We ran PBEsol on r2SCAN geometries on Os in solid solution in cubic PtAl$_2$ intermetallic (space group Fm$\bar{3}$m) (rich limits set by the pure elements or spontaneous vacancies, ignoring other compounds) (remark: the same calculation in r2SCAN missed its lab check) and found that its equilibrium activation energy of diffusion by Al vacancies, from its most stable site (Pt-rich) is 2.67 eV and its equilibrium activation energy of diffusion by Al vacancies, from its most stable site (Al-rich) is 7.07 eV. When Ni in solid solution in cubic AuAl$_2$ intermetallic (space group Fm$\bar{3}$m) (rich limits set by the pure elements or spontaneous vacancies, ignoring other compounds) is calculated with optB86b-vdW on r2SCAN geometries (remark: the same calculation in r2SCAN missed its lab check; this route is in doubt), the equilibrium activation energy of diffusion by Al vacancies, from its most stable site (Au-rich) is 2.35 eV and the equilibrium activation energy of diffusion by Al vacancies, from its most stable site (Al-rich) is 4.99 eV.